Within HSE06 hybrid DFT, a C vacancy near the interface of SiO2 on 4H-SiC(1-100) (0.2 Å into the 4H-SiC from interface 1, at a site bonded to 1 O + 3 Si) (remark: one site in one model; one charge is only metastable; the defect moves or rebonds away from this site; its rebonding leaves an atom further out short of a bond; this method missed its lab check; includes rebonding) is found to have a vertical charge transition level (charge -1 to 0) above the valence-band maximum of 4H-SiC of 2.86 eV, a reorganisation energy released in charge state 0 after vertical charge transition from -1 of 0.95 eV and a configuration-coordinate difference ΔQ between the 0 and -1 charge states of 2.5 amu^½ Å.
Within HSE06 hybrid DFT, C on Si's site near the interface of Al2O3 on 4H-SiC(0001) (0.6 Å into the 4H-SiC from interface 2, the C face, (000-1), of 4H-SiC against Al2O3, at a site bonded to 4 C) (remark: one site in one model; a metastable level; includes a wider rearrangement of the stack; this method missed its lab check; includes rebonding) is found to have a vertical charge transition level (charge +1 to 0) above the valence-band maximum of 4H-SiC of 3.01 eV, a reorganisation energy released in charge state 0 after vertical charge transition from +1 of 1.27 eV, a vertical charge transition level (charge 0 to +1) above the valence-band maximum of 4H-SiC of 0.74 eV, a reorganisation energy released in charge state +1 after vertical charge transition from 0 of 1.00 eV and a configuration-coordinate difference ΔQ between the +1 and 0 charge states of 4.1 amu^½ Å.